First-principles data

r2SCAN run on Ba₄Pt₆O₁₉ in I23, cubic (remark: the crystal is unstable) finished: energy to give off O2 = -0.22 eV per molecule
r2SCAN run on NaRuO₄ in I4₁/a, tetragonal (remark: the crystal is unstable) finished: energy to give off O2 = -0.07 eV per molecule
r2SCAN run on K2BiPaO6 in Fm-3m finished: energy to give off O2 = 1.41 eV per molecule, mass that the first step gives off as O2 = 2.6 %
r²SCAN+U run on Ba₂NiIrO₆ in P-6m2, hexagonal (remark: the crystal is unstable) finished: energy to give off O2 = 2.75 eV per molecule
r²SCAN+U run on CsBiWO₆ in Imma, orthorhombic (remark: the crystal is unstable) finished: energy to give off O2 = -0.32 eV per molecule
r²SCAN+U run on LuBi11W4Te4O42 in P1 (remark: the crystal is unstable) finished: energy to give off O2 = 0.77 eV per molecule
r2SCAN run on KBa₃Sr₄Ir₄Ta₄O₂₄ in P-43m, cubic, species: O2 finished: energy to give off O2 = 2.97 eV per molecule, mass that the first step gives off as O2 = 1.2 %
r2SCAN run on Ag₂CrO₂ in P-3m1, trigonal (remark: the crystal is unstable) finished: energy to give off O2 = 2.19 eV per molecule
r2SCAN run on Sr₂CuPaO₆ in P2₁/c, monoclinic (remark: the crystal is unstable) finished: energy to give off O2 = -1.41 eV per molecule
r2SCAN run on Rb2Os2O9 in P-1 finished: energy to give off O2 = 1.05 eV per molecule, mass that the first step gives off as O2 = 2.3 %
r²SCAN+U run on Bi₄W₂TeO₁₅ in P1, triclinic (remark: the crystal is unstable) finished: energy to give off O2 = 0.45 eV per molecule
r²SCAN+U run on CoGeO₃ in C2/c, monoclinic (remark: the crystal is unstable) finished: energy to give off O2 = 5.23 eV per molecule
r²SCAN+rVV10 run on MnSn₃O₈ in P2/c, monoclinic (remark: the crystal is unstable) finished: energy to give off O2 = 2.36 eV per molecule
r²SCAN+U run on Sr8MgFe4WO20 in P4/n (remark: the crystal is unstable) finished: energy to give off O2 = 0.04 eV per molecule
r2SCAN run on pyrochlore Tl₂Ru₂O₇ finished: energy to give off O2 = 0.90 eV per molecule, mass that the first step gives off as O2 = 0.7 %
r2SCAN run on BiIrO₄ in P2₁/c, monoclinic (remark: the crystal is unstable) finished: energy to give off O2 = -0.97 eV per molecule
r2SCAN run on La₄Pt₆O₁₉ in I23, cubic finished: energy to give off O2 = 1.58 eV per molecule, mass that the first step gives off as O2 = 2.9 %
r²SCAN+U run on WAs₂O₇ in C2, monoclinic (remark: the crystal is unstable) finished: energy to give off O2 = 1.18 eV per molecule
r²SCAN+rVV10 run on Sn5GeO12 in Pmmm (remark: the crystal is unstable) finished: energy to give off O2 = 4.92 eV per molecule
r²SCAN+U run on Ba₈Co₅Ge₇O₂₈ in P1, triclinic (remark: the crystal is unstable) finished: energy to give off O2 = -3.27 eV per molecule
HSE06 run on Ni3V2O8 in P4332, species: O2 finished: energy to give off O2 = 3.65 eV per molecule, mass that the first step gives off as O2 = 6.6 %
r²SCAN+U run on Sr₄Co₃TeO₁₂ in R-3, rhombohedral (remark: the crystal is unstable) finished: energy to give off O2 = -3.19 eV per molecule
r2SCAN run on CuPaO₄ in I4/mcm, tetragonal (remark: the crystal is unstable) finished: energy to give off O2 = -2.69 eV per molecule
r²SCAN+U run on Ag2W2O7 in Fd-3m (remark: the crystal is unstable) finished: energy to give off O2 = -1.78 eV per molecule